Calculated properties

Compound & Symmetry & System & Method & Remark & Result \\
\hline
indium gallium zinc oxide (InGaZnO$_{4}$) & P2/m & In-site W next to an In monovacancy, Ga and Zn ordered in rows, charge +2, spin 1, on the In site with 6 O at a mean 2.19 Å and the In site with 6 O at a mean 2.19 Å, about C2 symmetry, nucleus: W with 6 O at 1.80 to 2.07 Å, part of the defect, 5.2 Å from the atom with the most spin & DD-PBE0 on HSE06 geometries & - & spin-up minus spin-down electron count in the atom's Voronoi cell 0.000 electrons \\
interstitial Rb in organosilicate glass (SiCOH) with a CH3/Si ratio of 2/3 & - & +1 charge state, Fermi level at the middle of the gap, averaged over supercells using the most stable site in each & PBEsol on r2SCAN geometries & not checked against measurements; the glass is a bond-switching model & heat of solution relative to bulk Rb -1.85 eV; insertion energy relative to an isolated Rb atom -2.68 eV \\
gallium arsenide (GaAs) & F$\bar{4}$3m & ordered alloy with Sb substituting for 1 of 8 As atoms, Ga$_{8}$As$_{7}$Sb (F$\bar{4}$3m), uncharged cell, pure shear stress on (111) along [11$\bar{2}$], other stresses zero & r2SCAN & - & volume strain ε$_{V}$ under 21% applied shear strain -0.8 %; volume strain ε$_{V}$ under 24.5% applied shear strain -1.1 %; volume strain ε$_{V}$ under 28% applied shear strain -1.7 %; volume strain ε$_{V}$ under 31.5% applied shear strain -2.4 %; volume strain ε$_{V}$ under 35% applied shear strain -3.1 %; volume strain ε$_{V}$ under 38.5% applied shear strain -3.9 % \\
V_O defect in amorphous In-Ga-Zn oxide, In/Ga/Zn = 2/3/1 & - & E$_{F}$ = E$_{CBM}$, μ = ½E(O$_{2}$) & HSE06 (relaxed in HSE06) & a learned potential made the glass; not checked against measurements; some of its traps are shallow in r2SCAN, and may ionise in a larger cell & standard deviation of the formation energy over sites, charge state 0 0.47 eV \\
Ge & - & substitutional N impurity next to H at an interstitial site, minimum-energy configuration at every charge state & HSE06 & - & ΔE$_{f}$ (q = 0) at a hydrostatic volume change ΔV/V$_{0}$ = -1.5% -79 meV; ΔE$_{f}$ (q = 0) at a hydrostatic volume change ΔV/V$_{0}$ = +1.5% 73 meV; change in defect formation energy at -2% biaxial strain in the (001) plane, most favorable orientation, charge state 0 -172 meV; change in defect formation energy at +2% biaxial strain in the (001) plane, most favorable orientation, charge state 0 99 meV; ΔE$_{form}$ (-1% strain, uniaxial stress ∥ [110], q = 0, most stable orientation) -101 meV; ΔE$_{form}$ (+1% strain, uniaxial stress ∥ [110], q = 0, most stable orientation) -37 meV \\
Cu & Fm$\bar{3}$m & freestanding (100) thin film (t = 3.93 nm), 22-atomic-layer-thick film & PBEsol on rescaled r2SCAN geometries & - & N(E$_{F}$) 0.306 states/(eV atom) \\
asymmetric Σ17 61.9° (1 $\bar{5}$ 5)/($\bar{7}$ $\bar{1}$ 1) GB in fluorite-type CoSi$_{2}$ with interstitial O & - & site ranked 70 of 77 by stability with a machine-learned interatomic potential (1 = most stable), 0.99 solute atoms/nm² & PBEsol & not checked against measurements; may depend on the cell's size & E(segregated) − E(most stable site in bulk CoSi$_{2}$) 0.70 eV \\
HfCp(NMe2)3 adsorbed on amorphous Si2N2O with 1.7 NH2, 3.4 OH and 3.4 NH per nm² & - & adsorbed without dissociation, 0.85/nm² & r2SCAN+rVV10 & one small patch, and a learned potential made the glass; the surface is metastable, as it has a lower form & energy cost of deforming the surface to its adsorbed geometry 0.03 eV; adsorbate deformation energy 0.07 eV; E$_{int}$ between the deformed adsorbate and surface -1.05 eV; nonlocal dispersion component of E$_{ads}$ -0.66 eV \\
TiO$_{2}$ in the rutile structure with Hf occupying 1 of the Ti sites in 8 formula units & - & monodomain epitaxial (110) film, misfit strain -2%, C2/m symmetry, a ≤ b in the ideal rutile setting, at 0 K and constant strain & r2SCAN+rVV10 with PBEsol's Born charges and ε∞ & this method missed its lab check; for one orientation of the dopants; seems to include a switch that may be irreversible; undoped rutile TiO2 comes out much too soft & out-of-plane dielectric constant between fields of ±1 MV/cm 244; induced polarization along the film normal at E = 1 MV/cm 21.49 μC cm⁻²; out-of-plane energy storage density at 1 MV/cm 8.19 J/cm³ \\
missing N atom near the interface of a Si$_{3}$N$_{4}$ film on Si(001) & - & 0.3 Å into the amorphous Si3N4 from interface 1, total charge +2, reaction: H in the N vacancy → the vacancy + H on a nearby anion & r2SCAN & one path at one site in one model; a route with other bond changes is lower; only H's modes are counted; not checked against measurements & forward-barrier shift from zero-point motion with hydrogen -0.098 eV; ZPE correction to the forward barrier (D) -0.070 eV; zero-point energy correction to the reverse barrier for hydrogen -0.180 eV; zero-point contribution to the barrier of the back reaction with deuterium -0.127 eV; zero-point energy of the products minus that of the reactants, with hydrogen 0.082 eV; ZPE correction to the reaction energy (D) 0.058 eV \\
amorphous Ga-Zn oxide (Ga:Zn = 2:1) & - & O vacancy holding one H (charge 0; as H on metal; the missing O was bonded to 2 Ga and 1 Zn; nearest metals Zn at 1.9 Å, Ga at 2.0 Å, Ga at 2.5 Å, Ga at 2.7 Å and Ga at 3.2 Å) & LAK on r2SCAN geometries & not checked against measurements; a learned potential made the glass; this form is never the stable one in HSE06 & rms EPR linewidth ΔB$_{rms}$ (whole pattern, In, Ga and H hyperfine structure) 136.3 mT; standard deviation of the complete electron paramagnetic resonance line shape from hyperfine coupling to all indium, gallium and hydrogen nuclei but the single largest contributor 2.7 mT; participation ratio (PR) of the spin density as a fraction of a roughly 170-atom cell 0.028 \\
M-phase (P21/c) ZrO$_{2}$ (011) film with 8 layers of metal ions and vacuum on both sides & - & each surface carrying 1 added NH$_{3}$ per 38 Å² & r2SCAN+rVV10 & not checked against measurements; sensitive to the arrangement of H; the k-mesh can miss a band edge & electron affinity (EA) based on the bulk conduction band edge, averaged over the top and bottom surfaces 1.96 eV \\